First-principles data

HSE06 predicts that Ba4H6O (P63mc) has a calculated least direct gap of 3.88 eV and a calculated band gap with spin-orbit coupling of 3.83 eV.

HSE06 predicts that KCuZrTe3 (Cmcm) has a calculated least direct gap of 0.18 eV and a calculated band gap with spin-orbit coupling of 0.00 eV.